{"formula": "Ti3BeGe4Sb2", "sg": "Cmcm, orthorhombic", "xc": "r2SCAN", "formation energy [eV atom⁻¹]": -0.23}
{"formula": "Zr3Rh4Si4", "sg": "Immm, orthorhombic", "xc": "r2SCAN", "formation energy [eV atom⁻¹]": -1.10}
{"formula": "Na3HI2", "sg": "Pnma", "xc": "r2SCAN+rVV10", "elastic shear modulus [GPa]": 10, "Young's modulus E [GPa]": 26}
{"formula": "Pt15TcS16", "sg": "C2/m, monoclinic", "xc": "r2SCAN", "mean atomic volume [Å³ per atom]": 17.3}
{"formula": "La8Sc8SbAsSe12S8Br2", "sg": "P1, triclinic", "xc": "r2SCAN", "net spin moment [μ_B/atom]": 0.00}
{"formula": "Fe8MoO3(PO4)(P2O7)3", "sg": "P1, triclinic", "xc": "r2SCAN+U", "maximum magnetic moment on an individual atom [μB]": 3.45, "μ0M [T]": 0.00, "FM stabilisation energy against the most favourable competing order [meV per magnetic atom]": -11}
{"formula": "Fe5Co9NiSi5 (010) surface", "sg": "Imm2, orthorhombic", "xc": "RPBE", "DFT (RPBE) adsorption energy for H* [eV]": -0.58, "E_ads of OH (RPBE) [eV]": -0.09, "RPBE-calculated ΔE_ads(H) − ΔE_ads(OH) [eV]": -0.48}
{"formula": "Pd4Pt4Bi", "sg": "I4/mmm, tetragonal", "xc": "r2SCAN", "mean atomic volume [Å³ per atom]": 16.0}
{"formula": "CuHg3Be3AlTe8", "sg": "P-4, tetragonal", "xc": "r2SCAN+rVV10", "formation energy [eV atom⁻¹]": -0.32}
{"formula": "PbTeI6", "sg": "P-31c, trigonal", "xc": "r2SCAN", "elastic shear modulus [GPa]": 4, "Young's modulus E [GPa]": 10}
{"formula": "LiAlB8", "sg": "Pmn21, orthorhombic", "xc": "r2SCAN", "mean atomic volume [Å³ per atom]": 8.4}
{"formula": "Pd8Zr33N30", "sg": "P-1, triclinic", "xc": "r2SCAN", "volumetric mass density [g/cm³]": 7.80, "energy above the convex hull of competing phases [meV/atom]": 64, "cohesive energy (E_coh) [eV atom⁻¹]": 6.85, "electronic DOS g(EF) [per eV per atom]": 0.22}